According to DFT (r2SCAN), AsScTe in Pnma has a volume of 22.5 Å³ per atom.
According to DFT-PBEsol, the (100) surface of AlCo₂Ta₂ in P4/mbm (13.6 Å slab) has a calculated band gap of 0.00 eV.
According to PBEsol+D3, a neutral Li interstitial in Cs4Au2AsBi in Amm2 (32-atom cell, from the pure elements) (remark: doubtful: it includes the strain energy of another functional's geometry) has a defect formation energy of 0.75 eV.
According to DFT (r2SCAN), the (110) surface of NbPdTiZn in P4mm (4.0 Å slab) has a surface energy of 1.83 J/m².
At the hybrid DFT (HSE06) level, a neutral missing Ba atom (v_Ba) in BaS₃Sr₂ in P-3m1 (supercell of 24 atoms) (remark: doubtful) shows a net spin moment of the cell of 2 μB.
According to DFT-PBEsol, a neutral missing Be atom (v_Be) (10-fold site) in Be₁₂Mo in I4/mmm (supercell of 52 atoms, under molybdenum-rich conditions) has a defect formation energy of 1.57 eV.
At the r²SCAN+rVV10 level, the (001) surface of gamma-manganese(IV) oxide in C2/m (6.0 Å slab) (remark: not the ground state) shows an electron affinity of 6.95 eV. Measurements on MnO2 (β, P42/mnm) find an electron affinity of 5.29 eV (pyrolytic, high vacuum after heat treatment).
At the hybrid DFT (HSE06) level, a sheet of InS₃Si shows an ionization potential of 6.93 eV.
According to DFT (r2SCAN), the (110) surface of Mo₂Ta in P4/mmm (9.0 Å slab) has a calculated band gap of 0.00 eV.
At the DFT-PBEsol level, the (110) surface of hafnium monosulfide in I4₁md (11.9 Å slab) shows a work function of 2.97 eV.
At the HISS level, a neutral S-on-Cu antisite in Tl2Cu2ZrS4 in C2/m (27-atom cell) shows a calculated gap between filled and empty levels of 0.000 eV.
At the sX-LDA level, Ba₂CaS₃ in Immm shows a calculated band gap of 2.66 eV.
At the hybrid DFT (HSE06) level, a neutral Cr interstitial (Crᵢ) in Cr₅CsSe₈ in C2/m (supercell of 28 atoms) shows a net spin moment of the cell of 36 μB and a largest spin moment on one atom of 3.783 μB.
At the LDA (VWN) level, NaLiTa2S4 in P-3m1 shows a hole mass (harmonic mean over directions) of 0.616 m_e.
At the SevenNet-0 (machine-learned potential) level, LiAgAl2Sn2Se8 in Imm2 shows a transverse speed of sound in a polycrystal of 1.701 km/s and an elastic Debye temperature of 197.0 K.
At the DFT (r2SCAN) level, a neutral Au-on-Zn antisite in Y4Au3Zn in P4/mmm (32-atom cell, from the pure elements) shows a defect formation energy of -0.94 eV.
At the r²SCAN+rVV10 level, GeO₃Sn in R-3 shows an energy of formation of -1.58 eV per atom.
According to DFT-PBEsol, a sheet of HfPt₃Se₈ has a calculated widest gap near the Fermi level of 0.633 eV and a calculated gap between filled and empty levels of 0.633 eV.
According to DFT-PBEsol, Ag₄Br₄SSr₄Te₃ in I4mm has a volume of 26.3 Å³ per atom.
According to DFT (r2SCAN), CaF₆Mn in Fm-3m has a volume of 16.6 Å³ per atom.
According to hybrid DFT (HSE06), a (10-11) film of AlFe₃Ge (thickness ≈ 8 Å, indices referred to the ordered cell, In substituted for the outermost Al) has a net moment of 1.55 μB per atom.
At the hybrid DFT (HSE06) level, BiCaKO₅Sr in Imm2 (remark: doubtful: the cell and its end members may not have kept one structure) shows an energy of mixing from KSr2BiO5 and KCa2BiO5 in the Immm structure of 8.521 meV/atom.
At the SevenNet-0 (machine-learned potential) level, a neutral U vacancy in CsUZrTe5 in Pmma (32-atom cell, from the pure elements) shows a defect formation energy of 2.50 eV.
At the SOGGA level, AlGa₂Ru₁₂ in I4/m shows a volume of 13.4 Å³ per atom.
At the hybrid DFT (HSE06) level, the (10-10) surface of AuCo₂CuSn₄ in P-3m1 (3.5 Å slab) shows a density of states within about 0.2 eV of the Fermi level of 0.401 states/eV per atom, a spin polarisation near the Fermi level of 9.01 % and a largest spin moment on one atom of 2.049 μB.
According to DFT (r2SCAN), a neutral missing P atom (v_P) (next to 4 Ga) in ordered In₀.₄Ga₀.₆P in I-4m2 (30 atoms per supercell, pure elements as reference) has a defect formation energy of 4.02 eV.
At the HSE12 level, the (11-20) surface of CaCl₆CsSb in P312 (14.0 Å slab) shows a calculated band gap of 4.55 eV.
According to BEEF-vdW, the (010) surface of Co₆HfZn₅ in Cmmm (12.2 Å slab) (remark: doubtful: it includes the strain energy of another functional's geometry) has a surface energy of 1.76 J/m².
According to hybrid DFT (HSE06), the (110) surface of CuLa₃ in P4/mmm (7.7 Å slab) (remark: doubtful: it includes the strain energy of another functional's geometry) has a surface energy of 0.73 J/m².
At the DFT-PBEsol level, O₆TaVZn in Cm shows a volume of 11.6 Å³ per atom.
According to DFT (r2SCAN), a substitutional Ir impurity at the Pt site (Ir_Pt) in PtSi₂ in Pnnm (1 out of 8) has a lattice constant a of 5.635 Å, a lattice constant b of 6.038 Å, a lattice constant c of 2.803 Å, a mean distance from the doped site to its 8 nearest neighbours of 2.525 Å and a change in volume per atom of -0.491 %.
According to HSE03, a sheet of HfSTe₅Zr₂ in Cm (2-layer) has a calculated band gap of 0.00 eV.